Crystal & Space group & System & Functional & Result \\
\hline
barytocalcite BaCaC2O6 & - & - & CAM-B3LYP & theoretical largest energy gap near the Fermi level 9.974 eV; theoretical occupied-unoccupied gap 9.974 eV \\
ScFeC2 & P4/nmm & - & PBEsol+SOC & average DOS within approximately ±0.2 eV of the Fermi level 0.501 states/eV per atom; largest atomic spin magnetic moment 1.306 μB; max. abs. orbital moment on a single atom 0.024 μB \\
Lu2Au2In & P4/mbm & - & rMS-RPBEl & average DOS within approximately ±0.4 eV of the Fermi level 0.515 states/eV per atom \\
Al$_{5}$NiTi & No. 160 & Hf replacing Ti, 1 in 4 & PBEsol & substitution energy E$_{sub}$ 0.24 eV \\